First-principles data

compound, symmetry, system, functional, result
Ba2Pt8Ag2Zn7, C2/m, -, r2SCAN meta-GGA, incompressibility 122 GPa
Be₂Ga₂O₅, No. 20, -, r2SCAN meta-GGA, magnetic moment per atom 0.00 μB per atom
BaNiH₃, No. 221, -, r2SCAN meta-GGA, modulus of rigidity 37 GPa; Young's modulus E 96 GPa
Pb₂OI₂, No. 11, -, r2SCAN+rVV10, magnetic moment per atom 0.00 μB per atom
RbNa3GeO3, P21, -, r2SCAN meta-GGA, formation enthalpy -1.51 eV per atom
NaSc₂InSe₄, No. 12, -, HSEsol, calculated bandgap 1.41 eV
HoFeBS, No. 129, spin-unpolarized, DFT (PBE), volume per atom 14.8 Å3/atom
NaAl₂OF₅, No. 123, -, r2SCAN meta-GGA, formation enthalpy -3.50 eV per atom
BaAlBO4, Pna21, -, r2SCAN meta-GGA, ion-clamped dielectric constant (r²SCAN) 3.06
EuPdH2, P4/mmm, -, r2SCAN meta-GGA, magnetic moment per atom 1.77 μB per atom
CsKAgSb, No. 62, -, r2SCAN+rVV10, volume per atom 36.8 Å3/atom
Sc₁₀Al₃Sn₃, No. 189, -, DFT (PBE), volumetric mass density 4.03 g/cm³; atomization energy per atom 4.31 eV per atom; DOS at the Fermi level 0.82 per eV per atom